Crystal  Space group  System  Functional  Remark  Result
Na2S·5H2O  Cmcm  positive charge carriers (holes)  HSE06 + spin-orbit coupling  The holes are so heavy that they may hop rather than move in bands, which the calculation assumes  highest power factor over relaxation time (300 K) 16 ×10¹⁰ W/(m K² s); highest power factor over relaxation time (600 K) 18 ×10¹⁰ W/(m K² s); highest power factor over relaxation time (900 K) 17 ×10¹⁰ W/(m K² s)
gamma-In2Se3  -  conduction-band electrons  r2SCAN + spin-orbit coupling  -  highest power factor over relaxation time (with a coefficient of at least 100 microvolt per K, 900 K) 8.2 ×10¹⁰ W/(m K² s)
SnGe4Te4Se  R3m  holes  r2SCAN + spin-orbit coupling  The undoped crystal's own electrons and holes change the coefficient by 10 μV/K or more up to 10¹⁸ per cm³ at 600 K and up to 10¹⁹ at 900 K, and the second set's often at heavier doping and lower temperature too. Those values hang on the gap, and on giving electrons and holes the same relaxation time. r2SCAN usually makes a gap too narrow. HSE06 gives these bands a gap of 0.61 eV  highest power factor over relaxation time (600 K) 53 ×10¹⁰ W/(m K² s); highest power factor over relaxation time (900 K) 88 ×10¹⁰ W/(m K² s)
CuIn5Se4S4  P-42m  positive charge carriers (holes)  r2SCAN + spin-orbit coupling  The undoped crystal's own electrons and holes change the coefficient by 10 μV/K or more up to 10¹⁹ per cm³ at 600 K and up to 10²⁰ at 900 K, and the second set's often at heavier doping and lower temperature too. Those values, of which some even have their sign reversed, hang on the gap, and on giving electrons and holes the same relaxation time. r2SCAN usually makes a gap too narrow. HSE06 gives these bands a gap of 1.34 eV; The holes are so heavy that they may hop rather than move in bands, which the calculation assumes  highest power factor over relaxation time (300 K) 15 ×10¹⁰ W/(m K² s); highest power factor over relaxation time (600 K) 18 ×10¹⁰ W/(m K² s)
Ba3SrNb2O9  P63/mmc  conduction-band electrons  HSE06 + spin-orbit coupling  -  highest power factor over relaxation time (300 K) 18 ×10¹⁰ W/(m K² s); highest power factor over relaxation time (600 K) 30 ×10¹⁰ W/(m K² s); highest power factor over relaxation time (900 K) 35 ×10¹⁰ W/(m K² s)
WTe2  P-6m2  holes  r2SCAN + spin-orbit coupling  The undoped crystal's own electrons and holes change the coefficient by 10 μV/K or more up to 10¹⁹ per cm³ at 900 K, and the second set's often at heavier doping and lower temperature too. Those values hang on the gap, and on giving electrons and holes the same relaxation time. r2SCAN usually makes a gap too narrow. HSE06 gives these bands a gap of 0.97 eV  highest power factor over relaxation time (300 K) 6.0 ×10¹⁰ W/(m K² s); highest power factor over relaxation time (600 K) 13 ×10¹⁰ W/(m K² s); highest power factor over relaxation time (900 K) 21 ×10¹⁰ W/(m K² s)
alpha-FeP4  -  positive charge carriers (holes)  r2SCAN + spin-orbit coupling  The undoped crystal's own electrons and holes change the coefficient by 10 μV/K or more up to 10¹⁸ per cm³ at 900 K, and the second set's often at heavier doping and lower temperature too. Those values hang on the gap, and on giving electrons and holes the same relaxation time. r2SCAN usually makes a gap too narrow  highest power factor over relaxation time (300 K) 10 ×10¹⁰ W/(m K² s); highest power factor over relaxation time (600 K) 19 ×10¹⁰ W/(m K² s); highest power factor over relaxation time (900 K) 22 ×10¹⁰ W/(m K² s)
HgGa4As4Se  R3m  positive charge carriers (holes)  r2SCAN + spin-orbit coupling  The undoped crystal's own electrons and holes change the coefficient by 10 μV/K or more up to 10¹⁸ per cm³ at 600 K and up to 10¹⁹ at 900 K, and the second set's often at heavier doping and lower temperature too. Those values, of which some even have their sign reversed, hang on the gap, and on giving electrons and holes the same relaxation time. r2SCAN usually makes a gap too narrow. HSE06 gives these bands a gap of 0.90 eV  highest power factor over relaxation time (with a coefficient of at least 100 microvolt per K, 600 K) 11 ×10¹⁰ W/(m K² s)
19H-SiC  P3m1  conduction-band electrons  r2SCAN + spin-orbit coupling  -  highest power factor over relaxation time (with a coefficient of at least 100 microvolt per K, 900 K) 33 ×10¹⁰ W/(m K² s)
K2PdS2  Immm  holes  HSE06 + spin-orbit coupling  -  highest power factor over relaxation time (300 K) 31 ×10¹⁰ W/(m K² s); highest power factor over relaxation time (600 K) 60 ×10¹⁰ W/(m K² s); highest power factor over relaxation time (900 K) 79 ×10¹⁰ W/(m K² s)
Ge4As2Te7  R-3m  electrons  r2SCAN + spin-orbit coupling  The undoped crystal's own electrons and holes change the coefficient by 10 μV/K or more up to 10¹⁹ per cm³ at 300 K, up to 10²⁰ at 600 K and up to 10²⁰ at 900 K, and the second set's often at heavier doping and lower temperature too. Those values, of which some even have their sign reversed, hang on the gap, and on giving electrons and holes the same relaxation time. r2SCAN can close a real gap  highest power factor over relaxation time (with a coefficient of at least 100 microvolt per K, 300 K) 8.6 ×10¹⁰ W/(m K² s)
IrP3O9  P-1  conduction-band electrons  HSE06 + spin-orbit coupling  -  highest power factor over relaxation time (600 K) 9.2 ×10¹⁰ W/(m K² s); highest power factor over relaxation time (900 K) 9.1 ×10¹⁰ W/(m K² s)
W3MoS8  P-6m2  electrons  r2SCAN + spin-orbit coupling  The undoped crystal's own electrons and holes change the coefficient by 10 μV/K or more up to 10¹⁸ per cm³ at 900 K, and the second set's often at heavier doping and lower temperature too. Those values hang on the gap, and on giving electrons and holes the same relaxation time. r2SCAN usually makes a gap too narrow  highest power factor over relaxation time (with a coefficient of at least 100 microvolt per K, 300 K) 11 ×10¹⁰ W/(m K² s)
Ca3Al2Ge2  Immm  conduction-band electrons  HSE06 + spin-orbit coupling  -  highest power factor over relaxation time (900 K) 0.16 ×10¹⁰ W/(m K² s)
Ba2GeO4  P21/c  positive charge carriers (holes)  r2SCAN + spin-orbit coupling  -  highest power factor over relaxation time (600 K) 8.8 ×10¹⁰ W/(m K² s); highest power factor over relaxation time (900 K) 11 ×10¹⁰ W/(m K² s)
full-Heusler Fe2NbAl  Fm-3m  holes  HSE06 + spin-orbit coupling  -  highest power factor over relaxation time (300 K) 9.2 ×10¹⁰ W/(m K² s); highest power factor over relaxation time (600 K) 35 ×10¹⁰ W/(m K² s); highest power factor over relaxation time (900 K) 71 ×10¹⁰ W/(m K² s)
CsNaSe  P4/nmm  conduction-band electrons  HSE06 + spin-orbit coupling  -  highest power factor over relaxation time (with a coefficient of at least 100 microvolt per K, 600 K) 5.8 ×10¹⁰ W/(m K² s); highest power factor over relaxation time (with a coefficient of at least 100 microvolt per K, 900 K) 14 ×10¹⁰ W/(m K² s)
Bi4As2S3  P-3m1  positive charge carriers (holes)  HSE06 + spin-orbit coupling  -  highest power factor over relaxation time (600 K) 29 ×10¹⁰ W/(m K² s); highest power factor over relaxation time (900 K) 52 ×10¹⁰ W/(m K² s)
ordered MoTe0.5SeS0.5  P3m1  positive charge carriers (holes)  r2SCAN + spin-orbit coupling  The undoped crystal's own electrons and holes change the coefficient by 10 μV/K or more up to 10²⁰ per cm³ at 300 K, up to 10²⁰ at 600 K and up to 10²¹ at 900 K, and the second set's often at heavier doping and lower temperature too. Those values hang on the overlap, and on giving electrons and holes the same relaxation time. r2SCAN can close a real gap. HSE06 gives these bands no gap  highest power factor over relaxation time (300 K) 2.9 ×10¹⁰ W/(m K² s); highest power factor over relaxation time (600 K) 5.6 ×10¹⁰ W/(m K² s); highest power factor over relaxation time (900 K) 6.4 ×10¹⁰ W/(m K² s)
LaScTeO6  P-31c  conduction-band electrons  HSE06 + spin-orbit coupling  -  highest power factor over relaxation time (300 K) 11 ×10¹⁰ W/(m K² s); highest power factor over relaxation time (600 K) 23 ×10¹⁰ W/(m K² s); highest power factor over relaxation time (900 K) 28 ×10¹⁰ W/(m K² s)
Ba2Ca2Sb2S  I4/mmm  electrons  r2SCAN + spin-orbit coupling  The undoped crystal's own electrons and holes change the coefficient by 10 μV/K or more up to 10¹⁸ per cm³ at 900 K, and the second set's often at heavier doping and lower temperature too. Those values hang on the gap, and on giving electrons and holes the same relaxation time. r2SCAN usually makes a gap too narrow. HSE06 gives these bands a gap of 0.88 eV  highest power factor over relaxation time (with a coefficient of at least 100 microvolt per K, 900 K) 13 ×10¹⁰ W/(m K² s)
double perovskite Ba2LuSbO6  -  positive charge carriers (holes)  HSE06 + spin-orbit coupling  -  highest power factor over relaxation time (300 K) 33 ×10¹⁰ W/(m K² s); highest power factor over relaxation time (600 K) 56 ×10¹⁰ W/(m K² s); highest power factor over relaxation time (900 K) 70 ×10¹⁰ W/(m K² s)
K5AuP2  P63/mmc  electrons  HSE06 + spin-orbit coupling  -  highest power factor over relaxation time (300 K) 2.4 ×10¹⁰ W/(m K² s); highest power factor over relaxation time (600 K) 6.5 ×10¹⁰ W/(m K² s); highest power factor over relaxation time (900 K) 13 ×10¹⁰ W/(m K² s)
Ba3WO6  P-1  positive charge carriers (holes)  r2SCAN + spin-orbit coupling  -  highest power factor over relaxation time (600 K) 12 ×10¹⁰ W/(m K² s); highest power factor over relaxation time (900 K) 13 ×10¹⁰ W/(m K² s)